With r2SCAN, we obtain for Ti2TaSn in Cmcm a Sn 5p electron count per atom (filled states) of 3.2 and a tin 5p band centre (filled states only, Fermi level at zero) of -3.16 eV.

Calculations on neptunium triiodide in Cmcm with r²SCAN+rVV10 yield a Np 6d electron count per atom (filled states) of 1.9, a Np 5f electron count per atom (filled states) of 4.2, a centroid of the occupied Np 5f PDOS (E_VBM = 0) of -0.50 eV, an I 5p electron count per atom (filled states) of 5.2 and a centroid of the occupied I 5p PDOS (E_VBM = 0) of -2.46 eV.

Calculations on Sr2Rh3PdAs4 in P-4m2 with r2SCAN yield an As 4p electron count per atom (filled states) of 3.7 and an arsenic 4p band centre (filled states only, Fermi level at zero) of -3.89 eV.

With r2SCAN, we obtain for AmCm3(PO4)4 in Cm a Cm 5f orbital occupancy per atom of 7.1, a mean energy of filled Cm 5f states referenced to the top of the valence band of -1.78 eV, a P 3p electron count per atom (filled states) of 1.0, a centroid of the occupied P 3p PDOS (E_VBM = 0) of -6.84 eV, an O 2p electron count per atom (filled states) of 4.9 and a centroid of the occupied O 2p PDOS (E_VBM = 0) of -4.43 eV.

With r2SCAN, we obtain for Ca2Ir4Ga3Sn in P-4m2 an Ir 5d electron count per atom (filled states) of 8.3, an iridium 5d band centre (filled states only, Fermi level at zero) of -2.43 eV, a Ga 4s electron count per atom (filled states) of 1.3, a gallium 4s band centre (filled states only, Fermi level at zero) of -6.95 eV, a Ga 4p electron count per atom (filled states) of 2.3 and a gallium 4p band centre (filled states only, Fermi level at zero) of -3.32 eV.

With r²SCAN+U+rVV10, we obtain for Mn4SiO4(TeO3)Br2 in P21/m a Te 5s electron count per atom (filled states) of 1.4, a centroid of the occupied Te 5s PDOS (E_VBM = 0) of -9.49 eV, a Te 5p electron count per atom (filled states) of 2.0, a centroid of the occupied Te 5p PDOS (E_VBM = 0) of -5.15 eV, a Br 4p electron count per atom (filled states) of 5.6 and a centroid of the occupied Br 4p PDOS (E_VBM = 0) of -2.03 eV.

With r²SCAN+rVV10, we obtain for C3H14N2O11S2U in P-1 a S 3p electron count per atom (filled states) of 1.2 and a centroid of the occupied S 3p PDOS (E_VBM = 0) of -5.88 eV.

With r2SCAN, we obtain for AgInGeS4 in I-4 an Ag 4d electron count per atom (filled states) of 9.8, a centroid of the occupied Ag 4d PDOS (E_VBM = 0) of -2.65 eV, an In 5s electron count per atom (filled states) of 1.0, a centroid of the occupied In 5s PDOS (E_VBM = 0) of -6.35 eV, an In 5p electron count per atom (filled states) of 1.5 and a Ge 4s electron count per atom (filled states) of 1.2.